Computed values

cubic lithium oxide in Fm-3m, cubic, lithium monovacancy
functional: r²SCAN with HSE06 band edges
remark: further charges may be stable
free-to-bound emission linewidth at 300 K (electron capture in charge state 0): 0.74 eV

LuxGd1−xTaO4 (x = 0.375) in P2/c, monoclinic, configurationally random alloy
functional: r2SCAN
⟨d_NN(Lu–O)⟩: 2.35 Å
⟨d_NN(Gd–O)⟩: 2.40 Å

CrB-type YGe in Cmcm, (010) surface, ending in Y over Ge
functional: r2SCAN
specific surface energy: 1.02 J/m2

corundum aluminum oxide, diffusion of interstitial platinum, charge state 0
functional: r2SCAN
remark: r2SCAN's barrier changed by +0.32 eV from the smaller supercell to the larger, so it may not be converged in the cell's size
3D migration barrier: 1.25 eV

orthorhombic Ge3NaP3(011) surface in Pmc21, orthorhombic, top layer Ge, then Na, from the bulk band edges
functional: r2SCAN
CBM depth below vacuum: 3.27 eV

monoclinic CdCu2SSnTe3 in Cm, monoclinic, small electron polaron
functional: r²SCAN+rVV10
remark: no self-trapped carrier was found
trapping energy E_trap: 0.00 eV

diamond-cubic silicon, diffusion of interstitial magnesium, charge state +2
functional: RPA+ on r²SCAN's orbitals
3D migration barrier: 1.05 eV

trigonal ordered Ga0.5Al0.5N in P3m1, trigonal, interstitial nitrogen
functional: r²SCAN with HSE06 band edges
double donor level (+1/+2) above E_v: 0.30 eV
double donor level (+1/+2) below E_c: 3.92 eV
acceptor level (−1/0) above E_v: 2.62 eV
acceptor level (−1/0) below E_c: 1.59 eV

rhombohedral CNb2S2(0001) surface in R-3m, rhombohedral, top layer S, then Nb
functional: r²SCAN+rVV10
displacement of surface sulfur atoms away from the middle of the slab: 0.03 Å

fergusonite lutetium tantalate(110) surface in C2/c, monoclinic, top layer LuO, then O
functional: r2SCAN
calculated surface band gap: 4.48 eV

CrxMn1−xAs (x = 0.25) in P63/mmc, hexagonal, configurationally random alloy
functional: r2SCAN
average NN distance d(Cr–Cr): 2.94 Å
⟨d_NN(Cr–Mn)⟩: 2.91 Å
⟨d_NN(Cr–As)⟩: 2.58 Å
average NN distance d(Mn–Mn): 2.89 Å
⟨d_NN(Mn–As)⟩: 2.59 Å

ErP in Fm-3m, (110) surface, ending in ErP over ErP
functional: r2SCAN
half the trace of the surface stress tensor (tensile positive): 1.0 N/m

tetragonal AgCd2GaS4 in I-42m, tetragonal, substitutional fluorine impurity at the sulfur site
functional: r²SCAN with HSE06 band edges
transition level (−1/+1) above E_v: 1.89 eV
transition level (−1/+1) below E_c: 0.21 eV

ZrSiO4 in I41/amd, F on O's site next to a vacancy of Si
functional: PBE0
remark: F_O–v_Si(+1) can rearrange into a lower defect; the host may rearrange around F_O–v_Si(+1); F_O–v_Si can rearrange into a lower defect
donor level (0/+1) above E_v: 2.21 eV

monoclinic Al2Ge2O7 in C2/c, monoclinic, germanium monovacancy
functional: r²SCAN with HSE06 band edges
remark: further charges may be stable
double donor level (+1/+2) above E_v: 1.56 eV
double donor level (+1/+2) below E_c: 4.06 eV
donor level (0/+1) above E_v: 2.36 eV
donor level (0/+1) below E_c: 3.26 eV
transition level (−2/0) above E_v: 2.75 eV
transition level (−2/0) below E_c: 2.88 eV

monoclinic Ag2Ga2SeTe3 in C2, monoclinic, selenium monovacancy
functional: r²SCAN+rVV10 with HSE06 band edges
transition level (0/+2) above E_v: 0.11 eV
transition level (0/+2) below E_c: 1.15 eV
acceptor level (−1/0) above E_v: 0.47 eV
acceptor level (−1/0) below E_c: 0.79 eV
double acceptor level (−2/−1) above E_v: 1.09 eV
double acceptor level (−2/−1) below E_c: 0.16 eV

hexagonal magnesium cyanamide in P63/mmc, hexagonal, nitrogen monovacancy, in the growth environment that most promotes this defect
functional: r²SCAN with HSE06 band edges
defect formation energy ΔH_D,q (q = +1, E_F = E_V): -1.04 eV
defect formation energy ΔH_D,q (q = 0, E_F = E_V): 2.92 eV
defect formation energy ΔH_D,q (q = -1, E_F = E_V): 7.38 eV
defect formation energy ΔH_D,q (q = -2, E_F = E_V): 12.02 eV
defect formation energy ΔH_D,q (q = -3, E_F = E_V): 17.28 eV

tetragonal B2GaIr5Mg2(110) surface in P4/mbm, tetragonal, top layer a half-occupied layer of Ga, then MgIr2
functional: r2SCAN
half the trace of the surface stress tensor (tensile positive): 2.7 N/m

cubic boron nitride, boron–nitrogen divacancy
functional: PBE0
double donor level (+1/+2) above E_v: 1.52 eV
donor level (0/+1) above E_v: 2.19 eV
acceptor level (−1/0) above E_v: 2.81 eV
double acceptor level (−2/−1) above E_v: 3.27 eV

calcium-ferrite-type CaCo2O4, substitutional fluorine impurity at the oxygen site, growth environment most conducive to this defect, lattice site 4c (0.3, 0.25, 0.85)
functional: r²SCAN with HSE06 band edges
remark: further charges may be stable
defect formation energy ΔH_D,q (q = +1, E_F = E_V): 0.04 eV
defect formation energy ΔH_D,q (q = 0, E_F = E_V): 1.96 eV

tetragonal Ba4O10Sn3 in I4/mmm, tetragonal, substitutional fluorine impurity at the oxygen site, crystallographic site 4e, x/a = 0, y/b = 0, z/c = 0.21
functional: HSE06
donor level (0/+1) above E_v: 3.11 eV
donor level (0/+1) below E_c: 0.01 eV

monoclinic ordered Sc0.125Ga0.875N in Cm, monoclinic, nitrogen monovacancy, 2a position with (x, y, z) = (0.76, 0, 0.65)
functional: DD-RSH-CAM
remark: further charges may be stable
triple donor level (+2/+3) above E_v: 0.76 eV
triple donor level (+2/+3) below E_c: 3.00 eV
double donor level (+1/+2) above E_v: 1.09 eV
double donor level (+1/+2) below E_c: 2.68 eV
donor level (0/+1) above E_v: 3.37 eV
donor level (0/+1) below E_c: 0.40 eV

monoclinic Cu2Sc2Zn3(001) surface in C2/m, monoclinic, top layer Zn, then Sc
functional: r2SCAN
half the trace of the surface stress tensor (tensile positive): 1.2 N/m

orthorhombic LaO3Tm in Pnma, orthorhombic, substitutional zirconium impurity at the lanthanum site
functional: DD-RSH-CAM
remark: 4f levels left out
donor level (0/+1) above E_v: 5.80 eV
donor level (0/+1) below E_c: 1.95 eV
triple acceptor level (−3/−2) above E_v: 6.65 eV
triple acceptor level (−3/−2) below E_c: 1.09 eV